Simulation summary

Experiment gives CoPt (CuAuI type, P4/mmm) an ordered moment of 1.6 μB (for Co, atomically ordered). DFT (PBEsol) gives Bh CoPt a density of states within about 0.2 eV of the Fermi energy of 0.984 states/eV per atom, a Fermi-surface average of vF of 3.718 10⁵ m/s, an electron spin polarization in an energy window around EF of -62.99 % and a highest spin magnetic moment among all atomic sites of 1.879 Bohr magnetons.
DFT (r2SCAN) gives scheelite-type calcium molybdenum oxide (-0.5% biaxial strain in the (001) plane) an out-of-plane strain normal to (001) of 0.387 %.
DFT (PBEsol) gives InGa2AlSb4 (No. 8) a ΔEf of -0.08 eV per atom.
DFT-LDA predicts that WTaC2 (R-3m) has a density of states within about 0.2 eV of the Fermi energy of 0.371 states/eV per atom and a Fermi-surface average of vF of 7.616 10⁵ m/s.
DFT (PBEsol) gives ordered OsGe0.25Si0.75 (No. 146) (+3% biaxial strain in the (11-20) plane) (remark: doubtful: the gap is so narrow that the bands may be inverted) an electron effective mass m* of 1.25 m₀.
PBE+D3(BJ) predicts that ordered Hg3P0.5As0.5 (No. 187) (at 1 GPa) has a unit-cell parameter a of 5.968 Å, a lattice parameter c of 5.661 Å, a mass density of 12.45 g/cc, an average nearest-neighbor distance ⟨dNN⟩ of 2.964 Å, a minimum first-shell distance around As of 2.984 Å and a largest As–ligand distance in the first coordination shell of 3.308 Å.
SevenNet-0 (machine-learned potential) predicts that ScFeTa2O8 (Imm2) has a volume per atom of 11.8 Å^3/atom.
DFT (PBE) gives Co2NiSn2S2 (No. 12) (+2% uniaxial strain along [001], other dimensions held) a density of states within about 0.2 eV of the Fermi energy of 0.884 states/eV per atom, an E_strained − E_unstrained of 2.976 meV/atom and a uniaxial tensile stress (negative in compression) of 2.786 GPa.
PET-OMAD-S (machine-learned potential) gives ordered InP0.25Sb0.75 (No. 25) a volume per atom of 32.0 Å^3/atom.
In experiments on FePd3 (Cu3Au type, Pm-3m), the saturation moment per atom is 1 μB (approximate value). DFT-LDA gives FePd3 (No. 47) a magnetic moment of 0.96 Bohr magnetons per atom.
DFT (r2SCAN) gives Zr3Ta3Mo2Si4 (No. 38) (+1.2% shear strain between [100] and [001]) a density of states within about 0.4 eV of the Fermi energy of 0.602 states/eV per atom, an E_strained − E_unstrained of 1.076 meV/atom and a shear stress component of 1.720 GPa.
PBEsol0 predicts that InGaAlAs3 (No. 156) has a theoretical smallest valence-to-conduction band gap at the same k-point of 1.247 eV.
HSE06@PBE gives Rb2LiRhBr6 (No. 164) a theoretical smallest valence-to-conduction band gap at the same k-point of 2.966 eV.
MACE-MPA-0 (machine-learned potential) gives Nb2WVO8 (C2/m) (+1.6% biaxial strain in the (100) plane) (remark: not the ground state; doubtful: it relaxed to a cell whose proportions differ from the given one's by over 8%) an E_strained − E_unstrained of 3.484 meV/atom and a mean in-plane normal stress in the tension-positive convention of 2.905 GPa.
MACE-MPA-0 (machine-learned potential) predicts that CuZn5O6 (No. 156) has a G_VRH of 33.58 GPa, a Hill Young's modulus EH of 92.70 GPa, an elastic tensor component C11 of 181.9 GPa, an elastic tensor component C12 of 115.0 GPa, an elastic tensor component C13 of 95.52 GPa and an elastic tensor component C33 of 187.3 GPa.
HSE06@PBE predicts that ordered Sn0.5Si0.5O2 (No. 109) (+2.4% biaxial strain in the (001) plane, other dimensions held) has a theoretical bandgap of 3.98 eV.